Computed values

r²SCAN predicts that an O atom (bonded to 1 Ga and 2 Zn; 3.21 Å from the defect) at interstitial H (charge +1; as a hydroxyl; nearest metals Zn at 2.3 Å, Ga at 2.5 Å, Ga at 2.6 Å, Zn at 2.7 Å and Ga at 3.1 Å) in In-Ga-Zn oxide (amorphous, 1:3:6 metal atomic ratio) (remark: such values missed their lab check; a learned potential made the glass) has a ¹⁷O quadrupolar coupling constant C_Q of -4.57 MHz and a quadrupolar asymmetry of 0.89. r2SCAN ΔSCF on r2SCAN+rVV10 geometries predicts that a surface O atom (bonded to 2 Hf; accepting an H bond from N; 0.9 Å below the adsorbate-free surface's top heavy atom) beside reacted Hf(NMe2)4 (turned into C8H25HfN4 (with H from the slab, on N and O)) on aminated m-HfO₂(001) surface with bridging NH₂ and bridging OH coverages of 3.8 and 3.8 nm⁻², respectively (coverage 0.95 per nm²) (remark: its lab check passed, but had no case like this; the surface is metastable, as it has a lower form; other products may be lower) has a binding energy Eb of the oxygen 1s level with respect to the vacuum level of the surface without adsorbates (calibrated to one measured line) of 533.88 eV, an O 1s relative binding energy (substrate line set to zero) of -0.83 eV, an initial-state term of ΔEB(O 1s) relative to the substrate line of -0.74 eV and a final-state relaxation term in BE(O 1s) − BE(substrate O 1s) of -0.09 eV. r2SCAN+rVV10//rev-vdW-DF2 predicts that the reaction Rh(CH2CHCH2)(CO)2* → Rh(CH2CHCH)(CO)2* + H* on Si-terminated MnP-type RhSi(011) (axes b < a < c) precovered with 7.6 I per nm² (1.58 nm² cell) (remark: the same calculation in rev-vdW-DF2 missed its lab check on clean surfaces' barriers; the layer rearranges into a higher form than its reference, and a lower one may exist; only an estimate, as no saddle converged) has a TS energy vs. gas-phase reactant of 2.37 eV. r²SCAN gives Re migration by the vacancy mechanism in RhAl (space group Pm-3m) (on Rh's site, paired with a vacancy of Rh) (remark: not checked against measurements; activation energies built on it missed their lab check) a barrier to long-range 3D migration of 4.64 eV and a highest saddle-point energy for solute jumps, relative to the most stable solute–vacancy pair of 4.64 eV. r²SCAN gives interstitial H near the interface of Al2O3 on 4H-SiC(0001) (0.4 Å into the amorphous Al2O3 from interface 2, the C face, (000-1), of 4H-SiC against Al2O3, bonded to 1 C at charge +1, bonded to 1 C at charge -1) (remark: one site in one model; a metastable level in HSE06; the H stays a proton, with its electrons on the stack's own atoms; the same calculation in HSE06 missed its lab check) an E(+1/0) − EV in terms of the 4H-SiC valence band edge of 1.76 eV. detailed balance with unit sticking on r2SCAN+rVV10//rev-vdW-DF2 gives AlH2(dmap) adsorbed on Al-terminated NiAl(100) (dmap: 1-dimethylamino-2-propoxide) (remark: the same calculation in rev-vdW-DF2 missed its lab check on binding energies) a log10 of the desorption rate constant in s⁻¹ at 200 °C of -19.1, a log10 of the desorption rate constant in s⁻¹ at 300 °C of -12.5 and a log10 of the desorption rate constant in s⁻¹ at 400 °C of -7.9. RPBE predicts that Al3Sc (space group Pm-3m) (L12 structure, in shear on (001) along [100], other stresses relaxed) (remark: not checked against measurements; in r2SCAN an instability sets in before the peak; the crystal gives way abruptly) has a critical engineering shear strain at the stress peak of 29.8 %. optB88-vdW//rev-vdW-DF2 gives H adsorbed as a single atom on CoSi(100) with Co/Si termination and 3.4 CO units per nm² preadsorbed (1.17 nm² cell) (remark: the same calculation in rev-vdW-DF2 missed its lab check on clean surfaces) an energy of formation from H₂(g) of -0.20 eV and an adsorption energy difference from the bare surface (positive if weaker) of 0.00 eV. LAK ΔSCF on r2SCAN geometries gives an O atom (neighbours Ga at 1.82 Å (which has 4 O), In at 2.08 Å (4 O), In at 2.17 Å (5 O); 2.42 Å from the defect) at an O vacancy (charge +2; the missing O was bonded to 3 In and 1 Ga; nearest metals Ga at 2.2 Å, In at 2.3 Å, In at 2.8 Å and Ga at 3.9 Å) in amorphous In-Ga-Zn oxide (In:Ga:Zn = 10:1:1) (remark: not checked against measurements; a learned potential made the glass; includes a lasting rearrangement of the glass; without the cell's charged background, about 0.2 eV higher per unit of positive charge) an O 1s XPS binding energy shift vs. the mean over O atoms in the defect-free film of 0.65 eV. DLPNO-CCSD(T)/CBS//B3LYP-D4 plus ωB97M-V/SMD solvation predicts that the splitting of the silicon–chlorine bond of Si(SiH₃)₃–Cl (a cluster mimicking silicon etched with a halogen) by HF₂⁻ in water (1 further explicit water, etchant at 1 mol/L, associative path) (remark: this method missed its lab check; with so few waters the barrier may be far off) has a maximum Gibbs energy rise from the reactants or any minimum to a later transition state at 25 °C of 22.7 kJ mol⁻¹ and a lg(k/s⁻¹) per bond from Eyring theory at 25 °C and c(etchant) = 1 mol/L of 8.8. harmonic transition-state theory on rev-vdW-DF2 predicts that the reaction HCOOH* → COOH* + H* on Rh(211) precovered with 1.7 (MeCp) per nm² (1.78 nm² cell) (remark: this method missed its lab check on clean surfaces' barriers; the layer has a lower arrangement that the search missed; no saddle, as the path falls straight to the products) has a log10 of the forward rate constant in s⁻¹ at 200 °C of 12.5, a log10 of the forward rate constant in s⁻¹ at 300 °C of 12.4, a log10 of the forward rate constant in s⁻¹ at 400 °C of 12.4 and a log10(k_rev/s⁻¹) at 300 °C, per site at unit coverages of 5.5. HSE06 ΔSCF on r2SCAN+rVV10 geometries gives a surface Zn atom (bonded to 4 O; 2.5 Å below the adsorbate-free surface's top heavy atom; one of 2 alike) beside the adsorbed product of the step O-InCl2* + H2O → O-InCl(OH)* + HCl (earlier: InCl3 monomer binds at O-H and loses Cl as HCl) on non-crystalline InGaZnO₄ carrying 6.9 OH per nm² of surface (coverage 0.86 per nm²) (remark: its lab check passed, but had no case like this; one small patch, and a learned potential made the glass; the surface is metastable, as it has a lower form; its calibration, in a metal, may not carry over; the product may have lower forms) a binding energy Eb of the zinc 2p3/2 level with respect to the vacuum level of the surface without adsorbates (calibrated to one measured line) of 1025.81 eV. r2SCAN ΔSCF on HSE06 geometries gives an O atom (bonded to 2 Al at 1.76 to 1.78 Å and 1 Ga at 1.85 Å; 2.0 Å from the defect's centre; 0.5 Å into the amorphous Al2O3 from the interface) at an O vacancy (charge +2; 1.9 Å into the amorphous Al2O3 from the interface) in a stack of a-Al₂O₃/a-InGa₃Zn₂O₈ stack (remark: atoms' shifts narrowly missed their lab check; one small model of the interface) an EB − ⟨EB⟩ for O 1s (average taken inside the amorphous Al₂O₃ without the defect) of 0.70 eV. ωB97M-V/C-PCM//B3LYP-D4 gives the Si–H oxidation reaction of SiH₂(OH)-H with the HO₂⁻ ion in aqueous solution (3 further explicit waters, etchant at 1 mol/L, multistep oxidation) (remark: this method missed its lab check) a G(reactant complex) − G(separated reactants) at 25 °C of -15.3 kJ mol⁻¹, a free energy of the Si–O bond-forming transition state TS1 relative to the isolated reactants at 25 °C of 15.4 kJ mol⁻¹, a G_rel of the intermediate (adduct, 25 °C, separated reactants as reference) of -13.2 kJ mol⁻¹, a TS2 free energy relative to the sum of the isolated reactants (H-O forms as Si-H and O-O break with H transfer, T = 25 °C) of 46.5 kJ mol⁻¹ and a Gibbs free energy change from the separated reactants to the product complex at 25 °C of -449.1 kJ mol⁻¹. ωB97M-V//ωB97X-D3(BJ) gives the gas-phase dissociative ionization e⁻ + ScH(iPr)2 → ScH(iPr)⁺ + iPr + 2 e⁻ (remark: not checked against measurements) a reaction threshold energy from thermochemistry at 0 K of 8.26 eV. r²SCAN gives a Zn atom (bonded to 4 O; 3.34 Å from the defect) at interstitial H (charge -1; as H on metal; nearest metals Zn at 1.7 Å, In at 1.9 Å, Zn at 2.2 Å, Zn at 3.3 Å and In at 3.5 Å) in amorphous In-Ga-Zn oxide (In:Ga:Zn = 5:1:6) (remark: such values missed their lab check; a learned potential made the glass; usually not the lowest form at this charge) a zinc-67 quadrupolar coupling C_Q of 26.3 MHz and a quadrupolar asymmetry of 0.55. r2SCAN+rVV10 gives a single Ta adatom at a close-packed step of Ir(100) (remark: this method missed its lab check on barriers) a terrace hopping barrier, upper terrace of 1.565 eV, a step-edge diffusion barrier (hopping along the step's foot) of 1.047 eV, a step-descent barrier by hopping, from the upper step edge of 2.287 eV, an additional step-edge barrier for hopping down, taken as descent saddle energy minus terrace saddle energy of 1.005 eV, an exchange barrier for interlayer transport down the step, measured from the upper-edge site of 1.288 eV and an Ehrlich-Schwoebel (ES) barrier, exchange mechanism, as descent saddle minus terrace saddle of 0.006 eV. r2SCAN on HSE06 geometries gives substitutional Na on the Mg site (Na_{Mg}) in MgO (space group Fm3̄m) (charge 0, spin 1/2, about Cs symmetry, nucleus: Mg with 6 O at 2.02 to 2.13 Å, 2.13 Å from the atom with the most spin) (remark: HSE06, which gave the structure, may spread the hole too far; its structure isn't quite that of the measured centre; the isotropic part lacks core polarization) an isotropic hyperfine constant a(²⁵Mg) of 3.12 MHz and a ²⁵Mg axial hyperfine parameter b (A∥ = a + 2b) of -0.42 MHz. HSE06 ΔSCF on r2SCAN geometries gives substitutional K on the Sn site (K_{Sn}) in alpha-SnO (charge -1, atom: Sn with 4 O at 2.15 to 2.30 Å, 3.7 Å from the defect) (remark: such values missed their lab check, which had only other elements) a ΔEB(Sn 3d) relative to the perfect crystal of -0.39 eV. binary-encounter-Bethe (BEB) theory on Hartree-Fock orbitals with an ωB97M-V threshold gives gaseous La(NMe2)2(OH) (name: bis(dimethylamido)(hydroxo)lanthanum) (remark: not checked against measurements) a Maxwellian EII rate coefficient at kT_e = 2 eV of 1.1e-15 m³/s, a Maxwellian EII rate coefficient at kT_e = 3 eV of 6.5e-15 m³/s, a Maxwellian EII rate coefficient at kT_e = 5 eV of 3.5e-14 m³/s and a Maxwellian EII rate coefficient at kT_e = 10 eV of 1.6e-13 m³/s. PBEsol at r2SCAN's lattice predicts that substitutional B on the Si site neighboring substitutional B on the Si site (B_{Si}–B_{Si}) in β-SiC (3C polytype, charge 0, Cs symmetry) has a d_min(B–C) at the defect of 1.609 Å and an average distance to 3 neighbouring C atoms from the defect B whose closest C is further away of 1.636 Å. r²SCAN gives a freestanding 0.57 nm (001) film of TaP (space group I4₁md) (4 atomic layers, unlike faces with the top one Ta-terminated, with 9 Cl atoms/nm² adsorbed in an ordered layer on the top face, 300 K, current along the less conductive in-plane <100> axis) (remark: not checked against measurements; for the clean film: magnetic here, unlike the bulk, perhaps spuriously; for the clean film: functionals differ widely on its moments) a ballistic conductance normalised by that of the bare film for the same transport direction of 0.955. HISS gives an N vacancy near the interface of Si₃N₄ on the polar faces of GaN (1.5 Å into the amorphous Si3N4 from interface 1, the Ga face, (0001), of GaN against Si3N4) (remark: one site in one model; the defect moves or rebonds away from this site; the same calculation in HSE06 missed its lab check) a +1/-1 CTL relative to the GaN VBM of 2.72 eV. HSE06 on r2SCAN geometries gives a Zn atom (bonded to 4 O; to 5 O without the defect; 2.30 Å from the defect) at an O vacancy (charge +2; the missing O was bonded to 1 Ga and 3 Zn; nearest metals Zn at 2.3 Å, Zn at 2.4 Å, Zn at 2.6 Å, Ga at 3.0 Å and Zn at 3.4 Å) in In-Ga-Zn oxide (amorphous, 2:1:3 metal atomic ratio) (remark: such values missed their lab check; a learned potential made the glass) a zinc-67 quadrupolar coupling C_Q of -16.6 MHz.